Simulation summary

Calculations on Ta₂W₂S₇Te [P1] with HSE06+D3(BJ) yield a density of states within about 0.4 eV of the Fermi energy of 0.331 states/eV per atom.
Calculations on an In substitutional on Al (In_Al) (next to 6 Al, 3 Co, 2 Ni and 3 Rh) in RhCoNiAl₃ [P3m1] (11.1% In) with r²SCAN yield a density of states within about 0.4 eV of the Fermi energy of 0.308 states/eV per atom, a spin polarization near the Fermi level of 25.70 %, a total spin moment per cell of 4.359 Bohr magnetons and a maximum local spin moment of 1.153 Bohr magnetons.
Calculations on CuMoO₄-III with r²SCAN (remark: not the ground state) yield a density of states within about 0.4 eV of the Fermi energy of 0.037 states/eV per atom, a spin polarization near the Fermi level of -23.54 % and a maximum local spin moment of 0.686 Bohr magnetons.
With r²SCAN, we obtain for In₃BiTe₄ [I4/mmm] a density of states within about 0.4 eV of the Fermi energy of 0.451 states/eV per atom.
Calculations on a Ru substitutional on Fe (Ru_Fe) in Mo₂FeB₂ [P4/mbm] (1 in 6) with GGA-PBEsol yield a density of states within about 0.4 eV of the Fermi energy of 0.573 states/eV per atom, a spin polarization near the Fermi level of -17.65 %, a total spin moment per cell of 9.631 Bohr magnetons and a maximum local spin moment of 1.711 Bohr magnetons.
With HSEsol, we obtain for Mo₄Cr₅ [I4/mmm] a density of states within about 0.4 eV of the Fermi energy of 0.485 states/eV per atom.
With GGA-PBEsol, we obtain for a neutral Ge-on-Sn antisite (next to 2 C) in Sn2Si6C5Ge3 [Pm] (32-atom cell) a density of states within about 0.4 eV of the Fermi energy of 0.196 states/eV per atom.
Calculations on an Ag substitutional on Mg (Ag_Mg) (4-fold site) in beta′-Mg₉Si₅ (1 in 18) with HSE yield a density of states within about 0.4 eV of the Fermi energy of 0.182 states/eV per atom.
Calculations on a Cu substitutional on Pd (Cu_Pd) in Pd₂Sn₄Sb [R3̄m] (1 in 8) with r²SCAN yield a density of states within about 0.4 eV of the Fermi energy of 0.435 states/eV per atom.
With GGA-PBEsol, we obtain for a Sb substitutional on Ge (Sb_Ge) (site 3 of 4) in Ge₄C [R3̄m] (1 in 24) a density of states within about 0.4 eV of the Fermi energy of 0.167 states/eV per atom.
Calculations on a neutral Fe-on-Ti antisite (site 2 of 2) in Ti3FeS6 [P-31c] (40-atom cell) with r²SCAN yield a density of states within about 0.4 eV of the Fermi energy of 0.462 states/eV per atom, a spin polarization near the Fermi level of -46.97 %, a total spin moment per cell of 19.76 Bohr magnetons and a maximum local spin moment of 3.530 Bohr magnetons.
With r²SCAN, we obtain for a neutral Si-site vacancy (V_Si) in LaAuSi [P6₃/mmc] (24-atom cell) a density of states within about 0.4 eV of the Fermi energy of 0.553 states/eV per atom.
Calculations on a Mg substitutional on Zn (Mg_Zn) (8-fold site) in Au₅AgZn₄ [P4/mmm] (1 in 16) with vdW-DF2 yield a density of states within about 0.4 eV of the Fermi energy of 0.252 states/eV per atom.
With r²SCAN, we obtain for a Pt substitutional on Ru (Pt_Ru) in RuNi₃Al₄ [Cmmm] (1 in 4) a density of states within about 0.4 eV of the Fermi energy of 0.445 states/eV per atom.
With r²SCAN, we obtain for neutral La on the Ba site (La_Ba) in BaLaO [P4/nmm] (24-atom cell) a density of states within about 0.4 eV of the Fermi energy of 1.156 states/eV per atom.
Calculations on Y₄AlS₃ [Cmmm] with OFR2 yield a density of states within about 0.4 eV of the Fermi energy of 0.366 states/eV per atom.
Calculations on a Ge substitutional on Al (Ge_Al) (next to 6 Al and 6 V) in V₂Al₃ [P4/m] (1 in 18) with DFT-LDA yield a density of states within about 0.4 eV of the Fermi energy of 0.745 states/eV per atom.
With r²SCAN, we obtain for a Na substitutional on Al (Na_Al) in khatyrkite (Al₂Cu) (25% Na) a density of states within about 0.4 eV of the Fermi energy of 0.310 states/eV per atom.
With rev-vdW-DF2, we obtain for RuCu₃Al₄ [P4/mmm] a density of states within about 0.4 eV of the Fermi energy of 0.340 states/eV per atom.
Calculations on Sr3Pd [Cmcm] with HSE yield a density of states within about 0.4 eV of the Fermi energy of 0.596 states/eV per atom.
With r²SCAN+D3(BJ), we obtain for a neutral Sn-site vacancy (V_Sn) (site 3 of 3) in Sn₃PtS₅Te₃ [Cm] (24-atom cell) a density of states within about 0.4 eV of the Fermi energy of 0.226 states/eV per atom.
With vdW-DF2, we obtain for a P substitutional on C (P_C) in Sc₄GeC₂Bi [P6̄m2] (1 in 8) (remark: doubtful: the cells may differ in a second way, such as a distortion that only some of them made, so their differences needn't come from the stated change) a density of states within about 0.4 eV of the Fermi energy of 0.339 states/eV per atom.
With SCAN+rVV10, we obtain for ZrClBr2 [Cmcm] (remark: doubtful: the cell's symmetry or starting geometry may have kept it from a lower structure) a density of states within about 0.4 eV of the Fermi energy of 0.529 states/eV per atom.
With HSE, we obtain for a Ta substitutional on Zr (Ta_Zr) in B33 ZrAl (1 in 12) a density of states within about 0.4 eV of the Fermi energy of 0.468 states/eV per atom.